r2SCAN+D3(BJ) gives an atomically thin sheet of ZrTiSe2Te2 a work function Φ of 5.13 eV.